Simulation summary

r²SCAN on r²SCAN+rVV10 geometries gives reacted MeCHO (turned into C2H5O2 (with OH from the slab, on Si)) on (101) face of alpha-cristobalite SiO2 carrying 4.9 hydroxyls per square nanometre as single silanols (coverage 0.61 per nm²) (remark: other products may be lower) a ΔE_vac relative to the adsorbate-free surface of -0.16 eV.
r²SCAN on r²SCAN+rVV10 geometries gives intact adsorbed CoCp(CO)2 on a-Al2O3 with F coverage of 7.2 nm⁻² (coverage 0.90 per nm²) (remark: one small patch, and a learned potential made the glass; the surface is metastable, as it has a lower form; a bond of the surface opens) a ΔE_vac relative to the adsorbate-free surface of -0.92 eV.